First-principles data

barium palladium germanide BaPd2Ge2 [I4/mmm, no. 139] | r2SCAN, from the optical spectrum | free-carrier plasma energy: 4.90 eV
intermetallic Na5Bi4 [I4/mmm, no. 139] | r2SCAN+rVV10, from the optical spectrum | free-carrier plasma energy: 6.76 eV